First-principles data

At the DFT-LDA level, VS2 [R3m] (at 0.5 GPa) shows a D(E) averaged from about 0.2 eV below to about 0.2 eV above EF of 0.800 states/eV per atom, a Fermi-surface average of vF of 2.031 10⁵ m/s, a spin polarization near the Fermi level of -24.60 % and a max. atomic spin moment ms of 0.498 μB.
According to MACE-MPA-0 (machine-learned potential), hexagonal BiPd₂Te [P6̄m2, #187] (remark: without LO-TO splitting) has a maximum zone-center phonon frequency (no LO-TO splitting) of 143 cm⁻¹.
According to LDA (VWN), tetragonal Al₆Co₃Ni₂Rh [I4/mmm, #139] has a calculated E_gap of 0.00 eV.
According to r²SCAN, rhombohedral Al₃As₅In₄Sb₂ [R3m, #160] (-0.8% (101̄0) biaxial strain) has a mean atomic volume of 27.6 Å3/atom.
According to HSE, rhombohedral Co₄P₄SSe₃ [R3, #146] (+1% (112̄0) biaxial strain) has a c of 9.674 Å, a calculated density of 6.118 g/cc, an average distance from each atom to its closest neighbor of 2.246 Å, a minimum first-shell distance around Se of 2.266 Å, a longest center-to-vertex distance in the Se coordination polyhedron of 2.375 Å and an out-of-plane strain normal to (112̄0) of -0.402 %.
At the MGGAC level, monoclinic AlAsO₄ (aluminum orthoarsenate) [C2, #5] shows a conduction-band effective mass of 0.74 mₑ.
At the r²SCAN level, Ni3Au2AgBi2 [Amm2] shows a mean atomic volume of 18.0 Å3/atom.
At the HSE level, trigonal BeSeTe₂Zn₂ [P3m1, #156] shows a calculated lowest direct bandgap of 1.830 eV and an orientationally averaged effective hole mass (harmonic average) of 0.283 mₑ.